BFeO3 (P21/c)
functional: r2SCAN+U shifted to the HSE06 gap
absorption threshold for vertical transitions at α = 1 μm⁻¹: 3.86 eV
calculated offset of the absorption onset above the band gap: 0.05 eV
absorption threshold for vertical transitions at α = 10 μm⁻¹: 3.96 eV
linear absorption coefficient (direct transitions, 589 nm): 0.00 per μm
maximum theoretical PV efficiency for a 0.5-micrometer-thick absorber (direct absorption only): 0.2 %

Rh2IrAu (P4/mmm)
functional: r²SCAN
Drude plasma frequency: 6.66 eV
Fermi velocity vF (rms): 5.45 ×10⁵ m/s
ρ·λ: 6.37 ×10⁻¹⁶ Ω m²
minimum plasma energy ħω_p: 5.82 eV
max. plasma freq.: 7.04 eV
ρλ along the most favorable axis: 5.60 ×10⁻¹⁶ Ω m²

FeCo4Ga3 (R-3m)
functional: r²SCAN
bulk modulus B: 177 GPa

NiPd3 (I4/mmm)
functional: r²SCAN
spectral width of the hyperbolic regime: 0.00 eV
avg. Im ε_inter for λ from 800 to 2500 nm: 52

Ru3Ta2Y (P4/mmm)
functional: r²SCAN
EFG Vzz (Y): -8.85 ×10²¹ V/m²
Y quadrupolar asymmetry parameter ηQ: 0.00
EFG Vzz (Ta): 5.57 ×10²¹ V/m²
Ta quadrupolar asymmetry parameter ηQ: 0.00
magnitude of CQ(Ta): 427 MHz
highest nuclear quadrupole resonance frequency of tantalum: 91.5 MHz

C12H14Cl4N2O2U (P-1)
functional: r2SCAN+rVV10
me* (DOS): 29 m₀
electron effective density of states (Nc) at 300 K: 3.9e+21 cm^-3
CB1–CB2 separation: 0.14 eV
hole effective mass: 5.5 m₀
hole density-of-states effective mass: 7.1 m₀
valence-band effective DOS at 300 K: 4.8e+20 cm^-3

MgPd6Te2 (P-62m)
functional: r²SCAN
R at λ = 450 nm: 51 %
R at λ = 550 nm: 58 %
R at λ = 633 nm: 56 %
R at λ = 650 nm: 55 %

Cu2Na2Se4U (C2/m)
functional: r²SCAN
me* (DOS): 8.3 m₀
electron effective density of states (Nc) at 300 K: 6e+20 cm^-3
energy difference from the first conduction band to the next with the same spin: 0.16 eV
hole effective mass: 1.4 m₀
hole density-of-states effective mass: 5.1 m₀
valence-band effective DOS at 300 K: 2.9e+20 cm^-3

Y3Mg2Au3Cd (Amm2)
functional: r²SCAN
average volume of yttrium atoms by Bader partitioning: 16.8 Å^3
average volume of magnesium atoms by Bader partitioning: 7.5 Å^3
average volume of gold atoms by Bader partitioning: 37.7 Å^3
average volume of cadmium atoms by Bader partitioning: 24.4 Å^3

HfNb3C2As2 (P3m1)
functional: r²SCAN
remark: metallic, and in good metals electrons carry most of the heat
bulk/shear modulus ratio: 1.56
longitudinal speed of sound: 6.57 km/s
transverse sound velocity: 3.86 km/s
Debye sound velocity vD: 4.28 km/s
Debye temp.: 520 K
minimum lattice thermal conductivity κ_min: 1.3 W m-1 K-1

KMnCl3 (Pnma)
functional: r2SCAN+U
n(K 3p) per atom summed over filled states: 6.0
K 3p-band center vs. VBM (occupied states): -11.58 eV
n(Mn 3d) per atom summed over filled states: 5.2
Mn 3d-band center vs. VBM (occupied states): -2.43 eV
n(Cl 3p) per atom summed over filled states: 5.7
Cl 3p-band center vs. VBM (occupied states): -1.70 eV

Sc3AuC (Imma)
functional: r²SCAN
avg. Im ε_inter for λ from 800 to 2500 nm: 19

K2LaCl5 (Pnma)
functional: r2SCAN+rVV10
n(K 3p) per atom summed over filled states: 6.0
K 3p-band center vs. VBM (occupied states): -11.00 eV
n(La 5d) per atom summed over filled states: 1.6
n(La 4f) per atom summed over filled states: 0.2
La 4f-band center vs. VBM (occupied states): -0.91 eV
n(Cl 3p) per atom summed over filled states: 5.6

Br4F2PuRb2 (C2/m)
functional: HSE06
calculated electronic band gap: 2.14 eV

Cd3LiO4Rb (Cm)
functional: r²SCAN
n(Rb 4p) per atom summed over filled states: 5.9
Rb 4p-band center vs. VBM (occupied states): -9.86 eV
n(Cd 4d) per atom summed over filled states: 9.9
Cd 4d-band center vs. VBM (occupied states): -6.57 eV
n(O 2p) per atom summed over filled states: 5.3
O 2p-band center vs. VBM (occupied states): -1.54 eV

NbTa2W (Fm-3m)
functional: r²SCAN
total DOS at the Fermi energy calculated with SOC: 1.05 per eV per atom
E_coh with spin-orbit coupling: 7.29 eV atom⁻¹